Calculated properties

rev-vdW-DF2 run on RhCl(CO)2* dissociation into RhCl(CO)* and CO* on Si-precovered Rh(211) (3.7 Si/nm²), 1.07 nm² cell (remark: this method missed its lab check on clean surfaces' barriers) finished: E_a,app (from the gas-phase reactant) = -4.44 eV
optB88-vdW//rev-vdW-DF2 run on the reaction HCOOH* → HCOO* + H* on Mo(321) precovered with 6.3 Br per nm², 1.11 nm² cell (remark: the same calculation in rev-vdW-DF2 missed its lab check on clean surfaces' barriers; any barrier to entering the layer is left out) finished: E_a,app (from the gas-phase reactant) = -0.58 eV
r²SCAN+rVV10//rev-vdW-DF2 run on Cl transfer to the surface (SiH2Cl2* → SiH2Cl* + Cl*) on the Si-terminated NbSi2(10-12) slab with a preadsorbed F layer of 16.3 atoms nm⁻², 1.53 nm² cell (remark: the same calculation in rev-vdW-DF2 missed its lab check on clean surfaces' barriers; the layer has a lower arrangement that the search missed; the barrier may be far too high, as the path may not begin at the reactant's lowest pose; the surface itself rearranges; counts from the reactant's rearranged layer; the top may be too high, as its layer is in a higher form than the reactant's; may include a further rebuilding of the surface) finished: E_a,app (from the gas-phase reactant) = 5.53 eV
RPBE//rev-vdW-DF2 run on reaction Mo((CH3)3CN)2(N(CH3)2)2* → Mo((CH3)3CN)2(N(CH3)2)* + N(CH3)2* on Si-terminated tetragonal MoSi2(112) precovered with 4.8 H per nm², 1.65 nm² cell finished: E_a,app (from the gas-phase reactant) = 0.64 eV, ΔΔE_TS (covered − clean, each vs. gas phase) = 0.47 eV
r²SCAN+rVV10//rev-vdW-DF2 run on reaction SiH3OC(CH3)(CHC(CH3)(O))* → acac* + SiH3* on Ni/Si-terminated NiSi(010) (axes b < a < c), acac: acetylacetonate (remark: the same calculation in rev-vdW-DF2 missed its lab check) finished: E_a,app (from the gas-phase reactant) = -2.85 eV
rev-vdW-DF2 run on Cl transfer to the surface (SiH2Cl2* → SiH2Cl* + Cl*) on the Si-terminated TaSi2(10-12) slab with a preadsorbed F layer of 15.7 atoms nm⁻², 1.53 nm² cell (remark: this method missed its lab check on clean surfaces' barriers; the layer has a lower arrangement that the search missed; the surface itself rearranges; counts from the reactant's rearranged layer; the top may be too high, as its layer is in a higher form than the reactant's; the search may have missed a lower arrangement of the layer; may include a further rebuilding of the surface) finished: E_a,app (from the gas-phase reactant) = 2.65 eV
RPBE//rev-vdW-DF2 run on AlCl3* → AlCl2* + Cl* step on Al-terminated Al3Ta(110) at a CH3O precoverage of 8.6 nm⁻², 1.4 nm² cell (remark: the saddle has no imaginary mode on a rigid slab; the surface itself rearranges; counts from the reactant's rearranged layer; the top may be too high, as its layer is in a higher form than the reactant's) finished: E_a,app (from the gas-phase reactant) = 3.50 eV
RPBE//rev-vdW-DF2 run on reaction Co(iPr-amd)2* → Co(CH3CH(CH2)NC(CH3)NCH(CH3)CH3)(iPr-amd)* + H* on Co/Si-terminated CoSi(100) precovered with 5.1 Cl per nm², 1.56 nm² cell, iPr-amd: N,N'-diisopropylacetamidinate (remark: the surface itself rearranges; the layer rearranges into a higher form than its reference, and a lower one may exist; may be bound too weakly, as this method favours another spin) finished: E_a,app (from the gas-phase reactant) = 5.63 eV
RPBE//rev-vdW-DF2 run on the reaction Pt(CH3)2(CO)2* → Pt(CH2)(CH3)(CO)2* + H* on Si-terminated PtSi(011) (axes b < a < c) precovered with 3.8 CH3 per nm², 1.58 nm² cell finished: E_a,app (from the gas-phase reactant) = 1.59 eV, ΔΔE_TS (covered − clean, each vs. gas phase) = 0.97 eV
optB88-vdW//rev-vdW-DF2 run on dissociation of TiCl4* into TiCl3* and Cl* on the Si-terminated C54 TiSi2(111) surface precovered with 5.9 I atoms/nm², 1.36 nm² cell (remark: the same calculation in rev-vdW-DF2 missed its lab check on clean surfaces' barriers; the layer has a lower arrangement that the search missed; any barrier to entering the layer is left out; only an estimate, as no saddle converged) finished: E_a,app (from the gas-phase reactant) = -0.09 eV
rev-vdW-DF2 run on reaction Ru(C6H6)(chd)* → Ru(cyclo[CCHCHCHCHCH])(chd)* + H* on Ru(0001) precovered with 7.5 CO per nm², 1.59 nm² cell, chd: 1,3-cyclohexadiene (remark: this method missed its lab check on clean surfaces' barriers; any barrier to entering the layer is left out) finished: E_a,app (from the gas-phase reactant) = -0.98 eV
optB88-vdW//rev-vdW-DF2 run on CH3OH* dissociation into CH3* and OH* on O-precovered Ir(111) (9.7 O/nm²), 1.03 nm² cell (remark: the same calculation in rev-vdW-DF2 missed its lab check on clean surfaces' barriers; the barrier may be too high, as the path starts above the reactants' lowest state; the layer rearranges into a higher form than its reference, and a lower one may exist; the search may have missed a lower arrangement of the layer) finished: E_a,app (from the gas-phase reactant) = 1.64 eV, ΔΔE_TS (covered − clean, each vs. gas phase) = 0.23 eV
RPBE//rev-vdW-DF2 run on hydrogen transfer to the surface (Si3H8* → SiH3SiH2SiH2* + H*) on Si-terminated NiSi2(111) with an initial Si adatom density of 15.6 nm⁻², 1.15 nm² cell finished: E_a,app (from the gas-phase reactant) = 1.23 eV, ΔΔE_TS (covered − clean, each vs. gas phase) = 0.07 eV
RPBE//rev-vdW-DF2 run on reaction Al(iPr-amd)(CH3)2* → Al(CH3)2* + iPr-amd* on Al/Cu-terminated θ-CuAl2(101), iPr-amd: N,N'-diisopropylacetamidinate finished: E_a,app (from the gas-phase reactant) = 1.18 eV
RPBE//rev-vdW-DF2 run on reaction Ir(C2H4)2(Cp)* → Ir(C2H4)2* + (Cp)* on Si-terminated IrSi(011) (axes b < a < c) (remark: the barrier may be far too high, as the path may not begin at the reactant's lowest pose; DFT didn't follow the whole path) finished: E_a,app (from the gas-phase reactant) = 0.75 eV
optB88-vdW//rev-vdW-DF2 run on Cl loss from adsorbed AlCl3 to give AlCl2* and Cl* on the Al/Rh termination of RhAl(110) in the presence of preadsorbed Rh (15.8 atoms nm⁻²), 1.01 nm² cell (remark: the same calculation in rev-vdW-DF2 missed its lab check on clean surfaces' barriers) finished: E_a,app (from the gas-phase reactant) = -2.25 eV